Relaxed structures from a DFT study of interstitial B at the metastable form of the coincidence interface of C54 TiSi2(001) with N-terminated TiN(111)

They can include metastable forms and reference structures, such as a clean host or a free molecule. Learned potentials proposed many of the starting structures, and made any amorphous part.

A slab (N76Si80Ti97, net moment 0.9 μB), relaxed in r2SCAN with the first 59 atoms held:
253
Lattice="11.873 4.1324 0 2.3153 12.3972 0 0 0 33.23" pbc="T T F"
Ti 6.681 12.847 12.448
Ti 1.513 0.639 12.522
Ti 5.979 2.877 12.541
Ti 7.616 5.262 12.514
Ti 4.733 5.464 12.549
Ti 12.098 7.407 12.549
Ti 9.21 7.651 12.517
Ti 6.356 7.856 12.505
Ti 3.435 8.077 12.505
Ti 7.928 10.238 12.548
Ti 5.11 10.427 12.481
Ti 3.102 3.053 12.57
Ti 10.534 5.026 12.566
Ti 1.791 5.681 12.616
Ti 10.799 10.035 12.579
Ti 2.23 10.663 12.608
Ti 12.423 12.433 12.615
Ti 9.538 12.677 12.582
Ti 11.206 15.053 12.567
N 4.486 2.087 13.59
N 1.609 2.26 13.645
N 10.602 6.675 13.614
N 7.726 6.929 13.596
N 1.984 7.333 13.628
N 6.113 4.529 13.705
N 6.452 9.472 13.668
N 5.291 12.108 13.702
N 9.004 4.4 13.827
N 9.258 9.31 13.815
N 3.703 9.65 13.781
N 10.833 11.763 13.75
N 7.948 11.984 13.769
N 2.391 12.278 13.806
N 9.711 14.342 13.759
N 12.093 9.033 13.856
N 12.606 14.183 13.867
N 3.217 4.712 14.22
N 4.814 7.095 14.188
Si 4.128 8.533 15.147
Ti 4.155 11.219 15.131
Si 6.618 12.36 15.052
Ti 9.077 11.016 15.167
Si 8.97 5.514 15.3
Ti 6.744 7.011 15.324
Ti 11.276 15.274 15.314
Si 1.839 1.852 15.378
Ti 4.311 2.91 15.352
Si 6.627 4.293 15.409
Si 4.253 5.746 15.351
Ti 11.431 7.12 15.373
Si 9.136 8.355 15.383
Si 6.536 9.832 15.397
Si 11.361 12.067 15.446
Si 13.204 13.62 15.448
Si 9.004 14.188 15.393
Si 11.645 4.557 15.455
Ti 1.834 7.019 15.526
Si 11.561 9.672 15.485
Si 1.997 4.238 15.583
N 4.492 2.131 6.512
N 1.606 2.35 6.52
N 8.991 4.296 6.523
N 6.107 4.516 6.523
N 3.222 4.738 6.53
N 10.604 6.695 6.522
N 7.722 6.907 6.512
N 4.834 7.121 6.518
N 1.953 7.343 6.543
N 12.217 9.093 6.538
N 9.342 9.304 6.518
N 6.456 9.517 6.503
N 3.566 9.732 6.517
N 10.96 11.694 6.539
N 8.079 11.915 6.509
N 5.188 12.133 6.5
N 2.307 12.349 6.519
N 12.568 14.083 6.536
N 9.697 14.304 6.526
Ti 2.987 1.402 7.331
Ti 11.981 5.748 7.349
Ti 9.1 5.964 7.343
Ti 6.218 6.186 7.342
Ti 7.836 8.576 7.332
Ti 4.951 8.792 7.333
Ti 9.45 10.969 7.347
Ti 6.57 11.188 7.318
Ti 3.688 11.401 7.332
Ti 8.185 13.584 7.337
Ti 7.484 3.576 7.351
Ti 4.6 3.795 7.351
Ti 1.721 4.011 7.361
Ti 3.334 6.403 7.363
Ti 10.717 8.356 7.354
Ti 2.071 9.008 7.37
Ti 12.329 10.752 7.383
Ti 11.067 13.358 7.368
Ti 12.682 15.75 7.356
N 1.493 0.676 8.874
N 5.998 2.849 8.876
N 3.106 3.077 8.881
N 10.494 5.024 8.887
N 7.62 5.236 8.879
N 4.72 5.457 8.894
N 1.838 5.677 8.906
N 12.101 7.426 8.885
N 9.222 7.637 8.881
N 6.335 7.842 8.867
N 3.453 8.063 8.886
N 10.834 10.031 8.91
N 7.962 10.245 8.867
N 5.07 10.464 8.858
N 2.19 10.673 8.89
N 12.447 12.419 8.912
N 9.58 12.639 8.891
N 6.693 12.863 8.865
N 11.2 15.028 8.9
Ti 4.495 2.157 10.019
Ti 1.605 2.348 10.043
Ti 9 4.295 10.035
Ti 10.61 6.686 10.038
Ti 7.711 6.893 10.023
Ti 4.83 7.115 10.024
Ti 9.339 9.3 10.03
Ti 6.451 9.513 10.016
Ti 3.571 9.724 10.035
Ti 8.079 11.912 10.008
Ti 5.183 12.124 9.986
Ti 9.697 14.315 10.037
Ti 6.108 4.52 10.07
Ti 3.227 4.74 10.069
Ti 1.956 7.326 10.096
Ti 12.222 9.089 10.064
Ti 10.96 11.697 10.091
Ti 2.311 12.333 10.059
Ti 12.584 14.076 10.069
N 6.578 11.177 11.228
N 2.993 1.411 11.26
N 7.504 3.576 11.299
N 4.599 3.806 11.309
N 1.727 4.014 11.32
N 12.001 5.738 11.29
N 9.12 5.966 11.294
N 6.207 6.178 11.291
N 3.331 6.391 11.328
N 10.719 8.375 11.299
N 7.827 8.576 11.267
N 4.96 8.773 11.256
N 2.069 9.005 11.328
N 9.433 10.984 11.322
N 3.706 11.385 11.295
N 11.064 13.375 11.332
N 8.192 13.595 11.264
N 12.706 15.745 11.328
N 12.322 10.753 11.353
Ti 3.026 9.064 17.385
Ti 7.818 9.079 17.442
Si 7.783 11.806 17.426
Ti 5.476 13.246 17.373
Ti 10.163 13.197 17.437
Si 7.789 3.541 17.541
Ti 5.463 4.993 17.485
Ti 10.214 4.957 17.459
Si 7.914 6.383 17.549
Si 5.427 7.719 17.497
Si 10.207 10.434 17.536
Si 5.461 10.572 17.48
Si 3.007 11.779 17.459
Si 12.57 14.671 17.523
Si 5.503 2.239 17.58
Si 0.785 2.276 17.61
Si 3.121 3.592 17.594
Si 3.153 6.337 17.565
Si 10.186 7.672 17.579
Ti 12.631 9.094 17.643
Si 12.509 11.77 17.694
Ti 0.735 0.79 19.629
Si 3.127 2.187 19.634
Si 10.159 3.591 19.633
Si 10.243 6.338 19.646
Si 3.044 7.729 19.636
Si 7.803 7.702 19.641
Ti 5.448 9.111 19.616
Si 3.135 10.475 19.59
Si 7.85 10.495 19.614
Si 5.393 11.842 19.603
Si 10.14 11.812 19.64
Si 10.211 14.595 19.645
Si 0.691 3.554 19.72
Si 5.443 3.564 19.665
Ti 3.109 4.976 19.702
Ti 7.833 4.954 19.661
Si 5.511 6.378 19.654
Ti 10.204 9.089 19.696
Si 12.601 10.489 19.747
Ti 7.795 13.2 19.651
Ti 12.562 13.248 19.687
Si 11.413 5.652 21.747
Ti 13.752 15.27 21.691
Si 4.226 1.52 21.79
Ti 1.915 2.868 21.797
Ti 6.695 2.897 21.802
Si 4.312 4.221 21.819
Si 9.071 4.283 21.771
Si 6.622 5.62 21.823
Si 1.889 5.68 21.819
Ti 4.259 7.024 21.781
Ti 9.033 7.033 21.781
Si 1.923 8.41 21.837
Si 6.668 8.399 21.772
Si 11.409 8.465 21.85
Si 4.216 9.797 21.756
Si 8.959 9.769 21.823
Ti 6.611 11.161 21.78
Ti 11.35 11.163 21.84
Si 4.286 12.53 21.801
Si 9.025 12.537 21.8
Si 11.323 13.863 21.835
Si 11.405 4.217 23.742
Si 13.637 14.015 23.85
Si 1.794 1.408 23.94
Si 1.821 4.344 23.851
Si 4.375 5.614 23.863
Si 9.115 5.691 23.886
Ti 11.464 7.074 23.945
Si 8.821 8.436 23.889
Si 4.456 8.471 23.858
Si 6.619 12.638 23.948
Si 8.779 13.868 23.896
Si 6.752 4.274 23.972
Ti 6.607 6.989 24.023
Si 6.616 9.693 23.961
Si 11.622 9.779 23.997
Ti 4.269 11.137 24.027
Ti 8.92 11.142 24.03
Si 11.551 12.457 24
Ti 11.356 15.305 23.951
Ti 4.221 2.923 24.105
Ti 2.009 7.045 24.055
Si 3.064 9.18 25.747
Si 10.111 9.229 25.705
Si 9.95 12.768 25.749
Si 6.708 11.152 25.807
Si 1.636 2.96 25.897
Si 2.932 5.115 25.867
Ti 11.858 5.143 25.9
Si 4.456 7.17 25.915
Si 7.122 2.701 25.979
Ti 8.301 4.851 26.042
Si 9.837 6.9 26.018
Ti 12.345 13.836 25.986
Ti 5.518 4.851 26.074
Ti 5.289 13.186 26.089
Si 4.033 2.978 26.772

A slab (N76Si80Ti97, net moment 0.2 μB), relaxed in r2SCAN with the first 59 atoms held:
253
Lattice="11.873 4.1324 0 2.3153 12.3972 0 0 0 33.23" pbc="T T F"
Ti 6.681 12.847 12.448
Ti 1.513 0.639 12.522
Ti 5.979 2.877 12.541
Ti 7.616 5.262 12.514
Ti 4.733 5.464 12.549
Ti 12.098 7.407 12.549
Ti 9.21 7.651 12.517
Ti 6.356 7.856 12.505
Ti 3.435 8.077 12.505
Ti 7.928 10.238 12.548
Ti 5.11 10.427 12.481
Ti 3.102 3.053 12.57
Ti 10.534 5.026 12.566
Ti 1.791 5.681 12.616
Ti 10.799 10.035 12.579
Ti 2.23 10.663 12.608
Ti 12.423 12.433 12.615
Ti 9.538 12.677 12.582
Ti 11.206 15.053 12.567
N 4.486 2.087 13.59
N 1.609 2.26 13.645
N 10.602 6.675 13.614
N 7.726 6.929 13.596
N 1.984 7.333 13.628
N 6.113 4.529 13.705
N 6.452 9.472 13.668
N 5.291 12.108 13.702
N 9.004 4.4 13.827
N 9.258 9.31 13.815
N 3.703 9.65 13.781
N 10.833 11.763 13.75
N 7.948 11.984 13.769
N 2.391 12.278 13.806
N 9.711 14.342 13.759
N 12.093 9.033 13.856
N 12.606 14.183 13.867
N 3.217 4.712 14.22
N 4.814 7.095 14.188
Si 4.128 8.533 15.147
Ti 4.155 11.219 15.131
Si 6.618 12.36 15.052
Ti 9.077 11.016 15.167
Si 8.97 5.514 15.3
Ti 6.744 7.011 15.324
Ti 11.276 15.274 15.314
Si 1.839 1.852 15.378
Ti 4.311 2.91 15.352
Si 6.627 4.293 15.409
Si 4.253 5.746 15.351
Ti 11.431 7.12 15.373
Si 9.136 8.355 15.383
Si 6.536 9.832 15.397
Si 11.361 12.067 15.446
Si 13.204 13.62 15.448
Si 9.004 14.188 15.393
Si 11.645 4.557 15.455
Ti 1.834 7.019 15.526
Si 11.561 9.672 15.485
Si 1.997 4.238 15.583
N 4.492 2.131 6.512
N 1.606 2.35 6.519
N 8.991 4.295 6.523
N 6.107 4.516 6.523
N 3.222 4.738 6.53
N 10.604 6.695 6.522
N 7.722 6.906 6.512
N 4.834 7.121 6.518
N 1.954 7.342 6.543
N 12.217 9.093 6.538
N 9.342 9.304 6.518
N 6.455 9.517 6.503
N 3.566 9.732 6.517
N 10.96 11.694 6.539
N 8.079 11.915 6.509
N 5.188 12.133 6.5
N 2.306 12.348 6.519
N 12.568 14.083 6.536
N 9.697 14.304 6.526
Ti 2.987 1.402 7.331
Ti 11.981 5.747 7.349
Ti 9.1 5.964 7.343
Ti 6.218 6.186 7.342
Ti 7.836 8.576 7.332
Ti 4.951 8.792 7.333
Ti 9.45 10.969 7.347
Ti 6.569 11.188 7.317
Ti 3.688 11.401 7.332
Ti 8.185 13.583 7.337
Ti 7.484 3.576 7.351
Ti 4.6 3.795 7.351
Ti 1.721 4.011 7.361
Ti 3.334 6.402 7.363
Ti 10.717 8.356 7.354
Ti 2.071 9.008 7.37
Ti 12.329 10.752 7.383
Ti 11.067 13.358 7.368
Ti 12.682 15.75 7.356
N 1.493 0.676 8.874
N 5.998 2.849 8.875
N 3.105 3.077 8.881
N 10.494 5.024 8.886
N 7.62 5.236 8.879
N 4.72 5.457 8.894
N 1.838 5.677 8.906
N 12.101 7.426 8.885
N 9.222 7.637 8.881
N 6.335 7.842 8.867
N 3.452 8.063 8.886
N 10.834 10.031 8.91
N 7.962 10.245 8.867
N 5.069 10.464 8.858
N 2.19 10.673 8.89
N 12.447 12.419 8.912
N 9.579 12.639 8.891
N 6.693 12.863 8.865
N 11.199 15.027 8.9
Ti 4.495 2.158 10.019
Ti 1.605 2.348 10.042
Ti 9 4.295 10.035
Ti 10.61 6.686 10.037
Ti 7.711 6.892 10.023
Ti 4.83 7.115 10.024
Ti 9.339 9.3 10.03
Ti 6.451 9.513 10.017
Ti 3.571 9.724 10.035
Ti 8.079 11.912 10.008
Ti 5.183 12.125 9.986
Ti 9.697 14.315 10.037
Ti 6.108 4.52 10.07
Ti 3.228 4.74 10.069
Ti 1.956 7.326 10.095
Ti 12.222 9.089 10.064
Ti 10.96 11.698 10.091
Ti 2.311 12.333 10.06
Ti 12.584 14.077 10.069
N 6.578 11.177 11.228
N 2.993 1.411 11.26
N 7.504 3.575 11.299
N 4.599 3.806 11.309
N 1.727 4.014 11.32
N 12.001 5.738 11.29
N 9.12 5.966 11.294
N 6.207 6.178 11.291
N 3.331 6.391 11.327
N 10.719 8.375 11.299
N 7.827 8.576 11.267
N 4.96 8.773 11.256
N 2.069 9.005 11.328
N 9.433 10.983 11.322
N 3.706 11.385 11.295
N 11.064 13.374 11.332
N 8.193 13.595 11.264
N 12.706 15.745 11.328
N 12.322 10.753 11.353
Ti 3.026 9.068 17.396
Ti 7.816 9.082 17.436
Si 7.781 11.813 17.421
Ti 5.476 13.246 17.372
Ti 10.166 13.196 17.431
Si 7.792 3.542 17.535
Ti 5.464 4.995 17.485
Ti 10.216 4.959 17.464
Si 7.918 6.388 17.542
Si 5.426 7.719 17.5
Si 10.21 10.43 17.543
Si 5.457 10.573 17.477
Si 3.006 11.785 17.477
Si 12.576 14.673 17.517
Si 5.503 2.237 17.576
Si 0.786 2.268 17.618
Si 3.121 3.591 17.592
Si 3.151 6.334 17.564
Si 10.185 7.67 17.592
Ti 12.632 9.089 17.642
Si 12.508 11.761 17.687
Si 3.122 2.183 19.627
Si 10.193 3.573 19.626
Ti 7.832 4.958 19.646
Si 3.056 7.72 19.64
Si 7.797 7.709 19.629
Ti 5.447 9.117 19.615
Si 3.122 10.48 19.626
Si 7.844 10.503 19.602
Si 5.397 11.846 19.594
Si 10.139 11.819 19.642
Si 10.214 14.592 19.629
Ti 0.719 0.801 19.663
Si 0.677 3.552 19.727
Si 5.44 3.565 19.657
Ti 3.109 4.972 19.698
Si 10.265 6.328 19.671
Si 5.517 6.385 19.655
Ti 10.206 9.095 19.718
Si 12.608 10.483 19.744
Ti 7.801 13.204 19.651
Ti 12.568 13.238 19.67
Si 9.09 4.239 21.697
Ti 9.045 7.09 21.748
Si 4.266 1.552 21.789
Ti 1.92 2.892 21.776
Ti 6.701 2.91 21.785
Si 4.329 4.24 21.81
Si 6.638 5.614 21.828
Si 1.89 5.688 21.808
Ti 4.278 7.026 21.801
Si 1.936 8.408 21.825
Si 6.686 8.423 21.782
Si 4.232 9.778 21.771
Si 8.945 9.835 21.811
Ti 6.611 11.164 21.775
Ti 11.357 11.16 21.822
Si 4.292 12.511 21.766
Si 9.005 12.548 21.832
Si 11.33 13.833 21.781
Ti 13.755 15.32 21.767
Si 11.396 5.61 21.89
Si 11.409 8.449 21.899
Si 9.056 5.662 23.683
Si 1.718 1.418 23.8
Si 1.769 4.359 23.825
Si 1.855 9.86 23.836
Si 4.412 5.587 23.885
Si 4.529 8.438 23.896
Si 8.784 8.522 23.888
Si 6.526 12.654 23.911
Si 8.798 13.958 23.852
Ti 11.392 15.223 23.853
Si 6.859 4.253 24.034
Ti 6.682 6.97 24.047
Si 6.632 9.728 23.952
Si 11.582 9.794 24.001
Ti 4.315 11.1 23.997
Si 11.625 12.441 23.975
Ti 4.147 2.915 24.064
Ti 2.048 7.025 24.056
Ti 11.329 7.057 24.088
Ti 8.885 11.196 24.103
Si 11.366 4.192 24.215
Si 10.086 9.269 25.73
Si 10.146 12.89 25.728
Si 1.569 3.049 25.828
Ti 9.223 4.657 25.803
Si 2.958 5.121 25.834
Si 3.126 9.072 25.752
Si 6.588 11.243 25.84
Si 9.085 7.136 25.85
Ti 12.484 13.873 25.929
Si 4.578 7.056 25.956
Ti 4.98 13.174 25.967
Ti 5.527 4.603 26.096
Ti 7.729 13.551 26.079
Si 7.534 2.86 26.202
Si 3.791 2.92 26.795

A slab (N76Si80Ti97, net moment 0.1 μB), relaxed in r2SCAN with the first 59 atoms held:
253
Lattice="11.873 4.1324 0 2.3153 12.3972 0 0 0 33.23" pbc="T T F"
Ti 6.681 12.847 12.448
Ti 1.513 0.639 12.522
Ti 5.979 2.877 12.541
Ti 7.616 5.262 12.514
Ti 4.733 5.464 12.549
Ti 12.098 7.407 12.549
Ti 9.21 7.651 12.517
Ti 6.356 7.856 12.505
Ti 3.435 8.077 12.505
Ti 7.928 10.238 12.548
Ti 5.11 10.427 12.481
Ti 3.102 3.053 12.57
Ti 10.534 5.026 12.566
Ti 1.791 5.681 12.616
Ti 10.799 10.035 12.579
Ti 2.23 10.663 12.608
Ti 12.423 12.433 12.615
Ti 9.538 12.677 12.582
Ti 11.206 15.053 12.567
N 4.486 2.087 13.59
N 1.609 2.26 13.645
N 10.602 6.675 13.614
N 7.726 6.929 13.596
N 1.984 7.333 13.628
N 6.113 4.529 13.705
N 6.452 9.472 13.668
N 5.291 12.108 13.702
N 9.004 4.4 13.827
N 9.258 9.31 13.815
N 3.703 9.65 13.781
N 10.833 11.763 13.75
N 7.948 11.984 13.769
N 2.391 12.278 13.806
N 9.711 14.342 13.759
N 12.093 9.033 13.856
N 12.606 14.183 13.867
N 3.217 4.712 14.22
N 4.814 7.095 14.188
Si 4.128 8.533 15.147
Ti 4.155 11.219 15.131
Si 6.618 12.36 15.052
Ti 9.077 11.016 15.167
Si 8.97 5.514 15.3
Ti 6.744 7.011 15.324
Ti 11.276 15.274 15.314
Si 1.839 1.852 15.378
Ti 4.311 2.91 15.352
Si 6.627 4.293 15.409
Si 4.253 5.746 15.351
Ti 11.431 7.12 15.373
Si 9.136 8.355 15.383
Si 6.536 9.832 15.397
Si 11.361 12.067 15.446
Si 13.204 13.62 15.448
Si 9.004 14.188 15.393
Si 11.645 4.557 15.455
Ti 1.834 7.019 15.526
Si 11.561 9.672 15.485
Si 1.997 4.238 15.583
N 4.492 2.131 6.512
N 1.606 2.35 6.52
N 8.991 4.295 6.523
N 6.107 4.516 6.523
N 3.222 4.738 6.53
N 10.604 6.695 6.522
N 7.723 6.906 6.512
N 4.834 7.121 6.518
N 1.954 7.342 6.543
N 12.217 9.093 6.538
N 9.342 9.304 6.518
N 6.456 9.517 6.503
N 3.566 9.732 6.517
N 10.96 11.694 6.539
N 8.079 11.915 6.509
N 5.188 12.133 6.5
N 2.307 12.348 6.519
N 12.568 14.083 6.536
N 9.697 14.304 6.526
Ti 2.987 1.402 7.331
Ti 11.982 5.747 7.349
Ti 9.1 5.964 7.343
Ti 6.218 6.186 7.342
Ti 7.836 8.576 7.332
Ti 4.951 8.792 7.333
Ti 9.45 10.969 7.347
Ti 6.57 11.188 7.318
Ti 3.688 11.401 7.332
Ti 8.185 13.583 7.337
Ti 7.484 3.576 7.351
Ti 4.601 3.794 7.351
Ti 1.721 4.011 7.361
Ti 3.334 6.402 7.363
Ti 10.717 8.356 7.354
Ti 2.071 9.008 7.37
Ti 12.33 10.752 7.383
Ti 11.067 13.358 7.368
Ti 12.682 15.75 7.356
N 1.493 0.676 8.874
N 5.998 2.849 8.875
N 3.106 3.077 8.881
N 10.494 5.024 8.886
N 7.621 5.236 8.879
N 4.72 5.457 8.894
N 1.838 5.677 8.906
N 12.101 7.426 8.885
N 9.222 7.637 8.881
N 6.335 7.842 8.867
N 3.453 8.063 8.886
N 10.834 10.031 8.911
N 7.962 10.245 8.868
N 5.07 10.464 8.858
N 2.19 10.673 8.89
N 12.447 12.419 8.912
N 9.579 12.639 8.892
N 6.693 12.862 8.865
N 11.2 15.028 8.9
Ti 4.495 2.157 10.019
Ti 1.605 2.348 10.043
Ti 9 4.295 10.035
Ti 10.61 6.686 10.037
Ti 7.711 6.892 10.023
Ti 4.831 7.116 10.024
Ti 9.339 9.3 10.03
Ti 6.451 9.513 10.017
Ti 3.571 9.724 10.035
Ti 8.079 11.912 10.008
Ti 5.183 12.125 9.986
Ti 9.697 14.315 10.037
Ti 6.108 4.52 10.07
Ti 3.228 4.74 10.069
Ti 1.956 7.326 10.095
Ti 12.222 9.089 10.064
Ti 10.96 11.698 10.091
Ti 2.311 12.333 10.059
Ti 12.584 14.077 10.069
N 6.578 11.177 11.228
N 2.993 1.411 11.26
N 7.504 3.576 11.299
N 4.599 3.806 11.309
N 1.728 4.014 11.32
N 12.001 5.738 11.29
N 9.12 5.966 11.294
N 6.207 6.178 11.291
N 3.331 6.391 11.327
N 10.719 8.375 11.299
N 7.827 8.576 11.267
N 4.96 8.772 11.256
N 2.069 9.005 11.328
N 9.433 10.983 11.322
N 3.706 11.385 11.295
N 11.064 13.374 11.332
N 8.193 13.595 11.264
N 12.706 15.745 11.328
N 12.322 10.753 11.353
Ti 3.024 9.067 17.398
Ti 7.816 9.083 17.43
Si 7.783 11.816 17.416
Ti 5.476 13.25 17.376
Ti 10.165 13.196 17.434
Si 7.792 3.538 17.538
Ti 5.464 4.994 17.488
Ti 10.215 4.958 17.46
Si 7.917 6.387 17.535
Si 5.423 7.719 17.495
Si 10.21 10.432 17.543
Si 5.455 10.573 17.474
Si 3.005 11.786 17.476
Si 12.573 14.673 17.516
Si 5.503 2.243 17.577
Si 0.789 2.267 17.62
Si 3.118 3.59 17.598
Si 3.149 6.332 17.568
Si 10.188 7.67 17.586
Ti 12.63 9.087 17.646
Si 12.507 11.757 17.688
Si 3.136 2.184 19.645
Si 10.19 3.575 19.625
Ti 7.826 4.967 19.64
Si 5.514 6.384 19.649
Si 3.046 7.723 19.645
Si 7.79 7.712 19.612
Ti 5.441 9.115 19.611
Si 3.111 10.479 19.623
Si 7.844 10.502 19.589
Si 5.389 11.847 19.588
Ti 7.798 13.206 19.642
Si 10.213 14.597 19.638
Ti 0.723 0.8 19.67
Si 0.687 3.548 19.734
Si 5.445 3.562 19.669
Ti 3.112 4.97 19.71
Si 10.268 6.324 19.657
Ti 10.206 9.087 19.71
Si 12.606 10.482 19.748
Si 10.141 11.819 19.651
Ti 12.569 13.238 19.666
Si 9.084 4.275 21.678
Ti 9.04 7.09 21.72
Si 4.285 1.535 21.812
Ti 1.918 2.876 21.795
Ti 6.707 2.905 21.811
Si 4.328 4.223 21.826
Si 6.634 5.626 21.848
Si 1.879 5.673 21.826
Ti 4.266 6.997 21.783
Si 1.915 8.405 21.834
Si 6.664 8.398 21.764
Si 4.235 9.8 21.762
Si 8.954 9.832 21.793
Ti 6.616 11.182 21.752
Ti 11.364 11.161 21.834
Si 4.296 12.52 21.779
Si 9.007 12.576 21.825
Si 11.343 13.83 21.787
Ti 13.747 15.32 21.771
Si 11.394 5.62 21.887
Si 11.412 8.436 21.891
Si 9.018 5.7 23.682
Si 1.748 1.39 23.849
Si 1.75 4.327 23.838
Si 4.312 8.392 23.795
Si 6.743 9.783 23.821
Ti 11.413 15.295 23.806
Si 4.403 5.573 23.895
Si 8.845 8.471 23.853
Si 6.607 12.62 23.922
Si 13.657 13.992 23.858
Si 6.865 4.258 24.042
Si 11.547 9.796 23.998
Ti 4.324 11.081 23.995
Ti 8.938 11.154 24.047
Si 11.384 12.491 24.03
Si 9.067 13.89 23.972
Ti 4.188 2.891 24.07
Si 11.341 4.268 24.149
Ti 2.004 7.018 24.081
Ti 6.622 7.06 24.101
Ti 11.324 7.053 24.092
Si 10.061 9.248 25.737
Ti 9.161 4.645 25.785
Si 2.938 5.04 25.829
Si 2.997 9.058 25.802
Si 5.545 9.226 25.846
Si 1.615 2.978 25.857
Si 9.021 7.125 25.867
Si 6.88 11.188 25.933
Ti 12.285 13.852 25.917
Si 4.532 6.998 26.02
Ti 5.13 13.128 25.974
Ti 5.542 4.628 26.093
Ti 7.853 13.544 26.1
Si 7.541 2.753 26.162
Si 3.876 2.879 26.795
